Calculated properties

(10-13)-oriented hexagonal As2CaCuY surface (space group P63mc) by r²SCAN => γ_surf 1.15 J m-2
rhombohedral tricalcium tungstate (Ca3WO6) (space group R3) by r2SCAN+rVV10 => rigidity modulus 59 GPa, modulus of elasticity in tension 152 GPa
(010)-oriented orthorhombic C3ScTa2 surface (space group Immm) by r²SCAN (remark: on (010), O next to Sc, H to C) => final-state energy for H2O dissociation onto adjacent sites (r2SCAN) -0.78 eV
tetragonal Ag8Al8Cd15O32W (space group I-4) by r²SCAN => atomic volume 14.3 Å3/atom
tetragonal BiIn4Te3 (space group I4/mmm) by r2SCAN+rVV10 => density 7.35 g/cm^3, E_compound − E_competing phases 26 meV/atom, E_coh per atom 2.89 eV per atom, density of states at the Fermi level 0.35 per eV per atom
monoclinic RhSbSr (space group P21/c) by r²SCAN => rigidity modulus 21 GPa, modulus of elasticity in tension 55 GPa
orthorhombic AlGaN2 (space group Pmc21) by HSE => formation energy from the elements -1.03 eV per atom
AgCdGaTe3 (space group Cm) by HSE => computed Eg (direct) 0.75 eV, computed band-gap energy (incl. SOC) 0.60 eV
monoclinic C2TiZr2 (space group C2/m) by the RPA on formation and cohesion (on r2SCAN's orbitals) => E_coh (RPA) 6.95 eV per atom
(105)-oriented tetragonal CaGe2Mn2 surface (space group I4/mmm) by r²SCAN => γ_surf 1.12 J m-2
hexagonal Au6Ga4Na (space group P-6m2) by r²SCAN => magnetic moment per atom 0.00 Bohr magnetons per atom
tetragonal Cd4HgS5 (space group I-4) by HSE => computed Eg (direct) 1.77 eV, computed band-gap energy (incl. SOC) 1.75 eV